Crystal, Space group, Case, observed, Theory, Remark, Highest zone-center phonon frequency [cm-1]
Ba3 Nb2 O9 Zr1, P4/mmm, -, -, MACE-MPA-0 (machine-learned potential), without LO-TO splitting, 603
Hf1 O5 W1, I4mm, -, -, CHGNet 0.3.0 (machine-learned potential), without LO-TO splitting, 1001
CdZn5As4, P-42m, -, -, PET-OMat-S (machine-learned potential), without LO-TO splitting, 215
As2 B1 In3 P2, Pmm2, -, -, GFN1-xTB (tight binding), without LO-TO splitting, 641
O5 Sc2 Sn1, Pnma, -, -, SevenNet-l3i5 (machine-learned potential), without LO-TO splitting, 834
InGaPAs, P3m1, +1.2% biaxial strain in the (0001) plane, -, GFN1-xTB (tight binding), without LO-TO splitting, 317
Al5 As2 P3, R3m, "+2% uniaxial strain along [0001], other dimensions held", -, MACE-MPA-0 (machine-learned potential), without LO-TO splitting, 422
Ga3 In1 S2 Se2, P3m1, at 1.5 GPa, -, PBE+D3(BJ), without LO-TO splitting, 329
B6 La1, Pm3̄m, -, "highest zone-centre phonon = 1258 cm⁻¹ (single crystal, A1g mode, highest of the Raman-active modes, Raman scattering)", PBE, without LO-TO splitting, 1257
NiCu2, Fm-3m, -, -, SevenNet-l3i5 (machine-learned potential), without LO-TO splitting, 259
In2Sb2SeSTe4, Imm2, -, -, PET-OMat-S (machine-learned potential), without LO-TO splitting, 176
Ca1 Y1, Pm3̄m, -1% uniaxial strain along [110], -, PET-MAD-S 1.6 (machine-learned potential), without LO-TO splitting, 176
Mg1 O2 Zn1, P3m1, -, -, PBE, without LO-TO splitting, 516
O4 Sc1 Ta1, Cmc2₁, -, -, SevenNet-0 (machine-learned potential), without LO-TO splitting, 925
Fe1 La1 Si1, P4/nmm, -, -, PBEsol, without LO-TO splitting, 390
Ga1 In1 Sb2, P3m1, -, -, PET-MAD-S 1.6 (machine-learned potential), without LO-TO splitting, 204
Ga8SeS7, P3m1, -, -, PET-OMAD-S+D3(BJ) (machine-learned potential), without LO-TO splitting, 363
Sr2TiSnO6, I4/m, "+1.6% uniaxial strain along [100], other dimensions held", -, MACE-MPA-0 (machine-learned potential), without LO-TO splitting, 727
alpha-LiAlO₂, -, "+2% biaxial strain in the (0001) plane, other dimensions held", -, PBE+D3(BJ), without LO-TO splitting, 693
Cs1 La1 Se1 Te1, Pmm2, -, -, PET-MAD-S 1.6 (machine-learned potential), without LO-TO splitting, 168
YScAlN3, P3m1, -, -, PBEsol, without LO-TO splitting, 660
HfZr2S6, P-3m1, -, -, MACE-MPA-0 (machine-learned potential), without LO-TO splitting, 328
Li2 Mg1, Fd3̄m, -, -, vdW-DF, without LO-TO splitting, 507
As1 F1 Pt1, -, "sheet, +0.75% uniaxial strain in its plane, at right angles to a shortest lattice vector", -, PBEsol, without LO-TO splitting, 342